{"compound": "hexagonal cadmium oxide (CdO)", "space_group": "P6₃mc, no. 186", "method": "DFT (PBEsol)", "calculated E_gap [eV]": 0.00, "experiment": "CdO (Fm-3m): optical gap 2.5 eV"}